When Cu2In2S3Se (space group C2) (-0.5% biaxial strain in the (001) plane) is calculated with GGA-PBEsol, the energy relative to the unstrained structure is 0.361 meV/atom and the mean biaxial stress (tension positive) is -0.475 GPa.

When HfTi2VO8 (space group Cmmm) (-1.6% biaxial strain in the (010) plane) is calculated with PET-OMat-S (machine-learned potential), the energy relative to the unstrained structure is 10.47 meV/atom and the mean biaxial stress (tension positive) is -9.834 GPa.

When TiIrO$_4$ (space group I-4m2) (+2% uniaxial strain along [110], other dimensions held) is calculated with CHGNet 0.3.0 (machine-learned potential), the energy relative to the unstrained structure is 3.234 meV/atom and the stress along the uniaxial loading direction (positive for tension) is 4.198 GPa.

When ScGaN2 (space group P3m1) (+4.5% biaxial strain in the (11-20) plane, other dimensions held) is calculated with GGA-PBEsol, the energy relative to the unstrained structure is 51.08 meV/atom and the mean biaxial stress (tension positive) is 13.26 GPa.

When Ge$_9$Si$_5$ (space group R3m) (+0.8% biaxial strain in the (0001) plane) is calculated with Tersoff (force field), the energy relative to the unstrained structure is 1.670 meV/atom and the mean biaxial stress (tension positive) is 1.527 GPa.

When Sn$_2$Sb$_2$Se$_5$ (space group Cm) (-1% uniaxial strain along [100]) is calculated with SevenNet-0 (machine-learned potential), the energy relative to the unstrained structure is 0.298 meV/atom and the stress along the uniaxial loading direction (positive for tension) is -0.330 GPa.

When HgZnSSe (space group P3m1) (+1% biaxial strain in the (11-20) plane) is calculated with GGA-PBEsol, the energy relative to the unstrained structure is 1.292 meV/atom and the mean biaxial stress (tension positive) is 0.942 GPa.

When GaAlBi$_2$ (space group P3m1) (-0.8% uniaxial strain along [0001]) is calculated with GGA-PBEsol, the energy relative to the unstrained structure is 0.509 meV/atom and the stress along the uniaxial loading direction (positive for tension) is -0.622 GPa.

When RbCu4Te3 (space group P4/mmm) (+3% biaxial strain in the (001) plane) is calculated with PET-MAD-S 1.6 (machine-learned potential), the energy relative to the unstrained structure is 5.469 meV/atom and the mean biaxial stress (tension positive) is 1.177 GPa.

We ran r²SCAN on an isolated sheet of As$_2$Te$_3$ (+1.5% uniaxial strain along a shortest lattice vector) and found that its energy relative to the unstrained structure is 1.512 meV/atom and its uniaxial stress (tension positive) is 0.777 N/m.

We ran GGA-PBE on an isolated sheet of Sn$_2$SiGeSe$_8$ (+2.4% biaxial strain in its plane) and found that its energy relative to the unstrained structure is 11.60 meV/atom and its average in-plane stress (tensile positive) is 1.847 N/m.

When MnFe$_2$Ga (space group I4/mmm) (+2.25% biaxial strain in the (001) plane, other dimensions held) is calculated with GGA-PBEsol (remark: doubtful), the energy relative to the unstrained structure is 16.97 meV/atom.